rev-vdW-DF2 predicts that Rh(211) with adsorbed cyclo-CH2CH2CHCHCH2CHCHCH has a shortest bond from adsorbate C to surface Rh of 2.10 Å and a longest C-C bond length within the adsorbate of 1.53 Å.

rev-vdW-DF2 gives CH3CH2CH2* on Al/Rh-terminated RhAl(110) a shortest bond from adsorbate C to surface Rh of 2.21 Å and a C-C bond length within the adsorbate of 1.52 Å.